Q³ α-cristobalite SiO2(101) surface (4.9 SiOH nm⁻²), band of the O-H stretch of OH bonded to Hf (mixed with the O-H stretch of OH bonded to Hf and In; one mode per cell) at the reacting site after the step Hf-O-H* + InMe3 → Hf-O-InMe2* + CH4 (earlier: HfCl4 binds at O-H and loses Cl as HCl, then H2O replaces the grafted group's Cl with OH, releasing HCl (three times)), 1.6 nm² per periodic cell
functional: r2SCAN+rVV10
remark: such values missed their lab check in r2SCAN+rVV10; the product may have lower forms
harmonic normal-mode frequency: 3856 cm^-1
anharmonic wavenumber ν̃_anh (Morse approximation): 3670 cm^-1
harmonic frequency with H replaced by D: 2809 cm^-1